| Compound | Space group | Theory | Remark | Result |
|---|---|---|---|---|
| C17H17BrClNO3 | P-1 | HSE | - | computed least direct gap 3.76 eV; computed band gap with spin-orbit coupling 3.73 eV |
| RbSr$_{4}$(BO$_{3}$)$_{3}$ | Ama2 | HSE | - | computed least direct gap 6.11 eV; computed band gap with spin-orbit coupling 6.11 eV |
| Ba$_{4}$GeI$_{4}$ | C2/m | r²SCAN+rVV10 | - | computed least direct gap 0.50 eV; computed band gap with spin-orbit coupling 0.46 eV |
| Ti$_{3}$O$_{5}$(SO$_{3}$) | P1 | HSE | - | computed least direct gap 3.67 eV; computed band gap with spin-orbit coupling 3.55 eV |
| RbNaLiBr$_{3}$ | C2/m | HSE | - | computed least direct gap 5.36 eV; computed band gap with spin-orbit coupling 5.21 eV; computed least direct gap with spin-orbit coupling 5.21 eV |
| Pb3GeSe4 | R3m | HSE | - | computed least direct gap 0.75 eV; computed band gap with spin-orbit coupling 0.40 eV; computed least direct gap with spin-orbit coupling 0.40 eV |
| Tl2Ag2NpS4 | C2/m | HSE | - | computed least direct gap 2.05 eV |
| CsMoSbO6 | Ima2 | HSE | - | computed least direct gap 3.94 eV; computed band gap with spin-orbit coupling 3.87 eV; computed least direct gap with spin-orbit coupling 3.90 eV |
| Rb2NaCrF6 | Fm-3m | HSE | - | computed least direct gap 5.84 eV |
| BaMgZn$_{2}$Br$_{8}$ | P-3 | r²SCAN+rVV10 | - | computed least direct gap 4.26 eV |
| Na3Tb2BiS6 | C2/m | r²SCAN | 4f levels left out | computed least direct gap 3.33 eV |
| Fe2UI8 | #12 | r²SCAN+U+rVV10 | - | computed least direct gap 0.86 eV; computed band gap with spin-orbit coupling 0.79 eV |
| IrIn$_{2}$SnBr | P4/mmm | HSE | - | computed least direct gap 0.27 eV; computed band gap with spin-orbit coupling 0.36 eV; computed least direct gap with spin-orbit coupling 0.36 eV |
| C$_{4}$H$_{8}$Cl$_{2}$GeO$_{2}$ | C2/c | HSE | - | computed least direct gap 5.47 eV; computed band gap with spin-orbit coupling 5.21 eV |
| NaCa$_{4}$F$_{10}$ | C2/m | HSE | - | computed least direct gap 2.89 eV |
| K$_{2}$GaNpO$_{6}$ | Fm-3m | HSE | - | computed least direct gap 2.69 eV; computed band gap with spin-orbit coupling 2.31 eV; computed least direct gap with spin-orbit coupling 2.33 eV |
| CuTeSeCl | P2$_{1}$/c | HSE | - | computed least direct gap 1.88 eV; computed band gap with spin-orbit coupling 1.70 eV; computed least direct gap with spin-orbit coupling 1.85 eV |
| NaCoF$_{3}$ | Pnma | HSE | - | computed least direct gap 5.11 eV |
| Cs$_{4}$Cu$_{3}$F$_{10}$ | C2/m | r²SCAN+U | - | computed least direct gap 2.83 eV |
| K$_{4}$Au$_{2}$SbP | Amm2 | HSE | - | computed least direct gap 1.56 eV; computed band gap with spin-orbit coupling 1.41 eV; computed least direct gap with spin-orbit coupling 1.47 eV |
| TlFe2AuBr8 | P-1 | HSE | - | computed least direct gap 2.54 eV; computed band gap with spin-orbit coupling 2.46 eV |
| BaYF5 | C2/c | HSE | - | computed least direct gap 8.50 eV; computed band gap with spin-orbit coupling 8.47 eV |
| LaEuAl$_{2}$O$_{6}$ | Imm2 | HSE | - | computed least direct gap 2.34 eV |
| V(PO4)F | P-1 | HSE | - | computed least direct gap 2.84 eV |
| SrCa2Bi2 | P-3m1 | HSE | - | computed least direct gap 1.44 eV; computed band gap with spin-orbit coupling 1.08 eV; computed least direct gap with spin-orbit coupling 1.08 eV |
| ordered Rb0.2K0.8I0.8Br0.2 | I4/m | HSE | - | computed least direct gap 5.01 eV; computed band gap with spin-orbit coupling 4.69 eV; computed least direct gap with spin-orbit coupling 4.69 eV |
| Tl3Pm2TmSe6 | C2/m | HSE | 4f levels left out | computed least direct gap 2.18 eV; computed band gap with spin-orbit coupling 1.60 eV; computed least direct gap with spin-orbit coupling 2.02 eV |
| LiInVCl$_{6}$ | P-31c | HSE | - | computed least direct gap 2.98 eV |
| C$_{20}$H$_{13}$Br$_{2}$P | P-1 | r²SCAN+rVV10 | - | computed least direct gap 3.07 eV |
| Rb2S | Pnma | HSE | - | computed least direct gap 3.12 eV; computed band gap with spin-orbit coupling 3.12 eV |
| PbC$_{2}$O$_{4}$ | P-1 | HSE | - | computed least direct gap 4.18 eV; computed band gap with spin-orbit coupling 4.09 eV; computed least direct gap with spin-orbit coupling 4.11 eV |
| Na2PuGeSe4 | P2/m | HSE | - | computed least direct gap 0.72 eV |